Simulation summary

Na2AgCaF6 (P1) by r²SCAN shifted to the HSE06 gap => onset of direct absorption at 1 per μm 2.95 eV, calculated onset above band gap 0.07 eV, onset of direct absorption at 10 per μm 5.33 eV, direct absorption at 589 nm 0.00 per μm, efficiency of an ideal solar cell 0.5 μm thick by direct absorption 1.5 %
LuICl$_{2}$ (C2/m) by r²SCAN+rVV10 => formation energy -2.26 eV/atom
Sr$_{2}$Pd$_{4}$GaSi$_{3}$ (P$\bar{4}$m2) by r²SCAN => nearest neighbours (Pd–Si) 2.48 Å, nearest neighbours (Pd–Ga) 2.54 Å, nearest neighbours (Sr–Pd) 3.28 Å
Ba2Fe5Ge4 (P-1) by r²SCAN => field gradient Vzz (Ba) -6.05 ×10²¹ V/m², field gradient's asymmetry (Ba) 0.36, quadrupole coupling size (Ba) 34.5 MHz, highest NQR line (Ba) 17.6 MHz